compound & symmetry & system & method & remark & result & measured \\
\hline
tetragonal Lu$_{2}$MoO$_{6}$ & I-42m & - & DFT-LDA & - & computed min. direct gap 3.639 eV & - \\
monoclinic CaV$_{2}$O$_{6}$ & C2/m & - & r2SCAN meta-GGA & - & V/N 14 Å³ per atom & - \\
MgK2ZnH6 & Fm-3m & - & MS-PBEl & - & CBM effective mass 0.29 m_e & - \\
rhombohedral BaSiF$_{6}$ & R-3 & - & r2SCAN meta-GGA & - & computed bandgap energy 8.5 eV & - \\
monoclinic Tl$_{2}$Pb$_{2}$S$_{3}$ & C2/m & biaxially strained by -2% in the (001) plane & r2SCAN+rVV10 & - & V/N 27 Å³ per atom & - \\
Ca2Cu2PAs & P-6m2 & +1.6% uniaxial strain along [1-100], other dimensions held & MACE-MPA-0 (machine-learned potential) & without LO-TO splitting & highest Γ-point phonon frequency 238 1/cm & - \\
AlSiTe3 & C2/m & +1.5% biaxial strain in the (001) plane & r2SCAN+rVV10 & without LO-TO splitting & highest Γ-point phonon frequency 500 1/cm & - \\
orthorhombic Ba$_{2}$Ag$_{3}$P & Pmm2 & - & r2SCAN meta-GGA & - & enthalpy of formation -0.5 eV per atom & - \\
tetragonal Ta$_{3}$Pd$_{2}$ & I4/mmm & - & BEEF-vdW & - & computed bandgap energy 0.0 eV & - \\
monoclinic In$_{5}$N$_{2}$PSb$_{2}$ & Cm & - & r2SCAN meta-GGA & - & density of states within about 0.4 eV of the Fermi energy 0.106 states/eV per atom & - \\
cubic ordered Sc$_{3}$Si$_{0.5}$Ge$_{0.5}$C & Fm-3m & - & r2SCAN meta-GGA & - & computed bandgap energy 0.0 eV & - \\
trigonal NbVInC & P-3m1 & - & DFT (PBEsol) & - & bulk modulus B$_{0}$ 160 GPa & - \\
HfNbCN & I41md & - & DFT (PBEsol) & - & bulk resistivity at room temperature 27 μΩ-cm & - \\
monoclinic ordered In$_{0.25}$Al$_{0.75}$As$_{0.25}$Sb$_{0.75}$ & Cm & biaxially strained by +2% in the (001) plane & SevenNet-0 (machine-learned potential) & - & V/N 30 Å³ per atom & - \\
tetragonal BaAuGa$_{2}$Si & I4mm & - & MS-PBEl & - & density of states within about 0.2 eV of the Fermi energy 0.404 states/eV per atom & - \\
Li$_2$Al$_2$Se$_3$Te & No. 5 & - & DD-r2SCANH & - & computed bandgap energy 4.2 eV & - \\
K4H4TeSSe2 & Cm & - & HSE06 hybrid DFT & - & CBM effective mass 0.37 m_e & - \\
triclinic BeCu$_{2}$GeTe$_{3}$Se & P1 & - & DFT (PBEsol) & - & transverse acoustic velocity v$_{T}$ in polycrystalline form 2.259 km/s; elastic-constant Debye temperature T$_{D}$ 261.4 K & - \\
trigonal ordered Ta$_{0.5}$Nb$_{1.5}$CSb & P3m1 & - & r2SCAN meta-GGA & - & enthalpy of formation -0.5 eV per atom & - \\
orthorhombic Nb$_{4}$N$_{3}$ & Cmmm & - & r2SCAN meta-GGA & - & ρ 8.249 g cm⁻³; average nearest-neighbor distance 2.189 angstrom; lattice parameter a 6.260 angstrom; unit-cell edge length b 8.714 angstrom; unit-cell parameter c 3.053 angstrom; Nb-site bond distance averaged over the first neighbor shell 2.204 angstrom & NbN0.75 (alloy, tetragonal, I4/mmm): density = 8.32 g/cm³ (300 K, 42.9 at.% N) \\
tetragonal Ti$_{3}$MoGe$_{2}$ & P4/mmm & - & r2SCAN+rVV10 & doubtful: it includes the strain energy of another functional's geometry & enthalpy of formation -0.5 eV per atom & - \\
trigonal Ti$_{3}$Sn$_{2}$S$_{5}$Se$_{5}$ & P3m1 & under 8 GPa & r2SCAN+D3(BJ) & - & lattice parameter a 3.493 angstrom; unit-cell parameter c 27.24 angstrom; ρ 5.401 g cm⁻³; average nearest-neighbor distance 2.491 angstrom; d$_{min}$(Sn–first shell) 2.506 angstrom; longest Sn bond length in the first coordination shell 2.608 angstrom & - \\
triclinic CuAg$_{3}$Si$_{2}$Se$_{6}$ & P1 & under 0.5 GPa & HSE06 hybrid DFT & - & computed bandgap energy 1.6 eV & - \\
tetragonal CaScSe$_{2}$ & P4/mmm & - & MACE-MPA-0 (machine-learned potential) & - & bulk modulus B$_{0}$ 59 GPa & - \\